First-principles data

* ordered Hg0.5Zn0.5S (P3m1): DFT (PBEsol) volume 22.2 Å³ per atom